DFT results

the gas-phase oxidative addition Mo(EtCp)2 + H2 → MoH2(EtCp)2; transition-state theory with Eckart tunneling on ωB97M-V//ωB97X-D3(BJ) (remark: this method missed its lab check on rates; needs a change of spin, so may be far slower; may be far slower at low pressure; a path in another spin may be far faster); log10 k_HPL (triplet pathway, T = 100 °C, k in cm³/molecule/s) -22.3; log10 k_HPL (triplet pathway, T = 200 °C, k in cm³/molecule/s) -19.9; log10 k_HPL (triplet pathway, T = 300 °C, k in cm³/molecule/s) -18.4; log10 k_HPL (triplet pathway, T = 400 °C, k in cm³/molecule/s) -17.3